orthorhombic La<sub>2</sub>YAl<sub>3</sub>O<sub>9</sub> [Cmmm], under biaxial strain of +2.4% in the (001) plane by DFT (PBE) -> calculated E<sub>g</sub> 2.89 eV
α-Si3N4 [P31c], -0.5% uniaxial strain along [11-20] by GFN1-xTB (tight binding) -> electron effective mass 0.89 m0; vs experiment: Si3N4 (amorphous): electron mass 0.5 m_e (film, approximate value)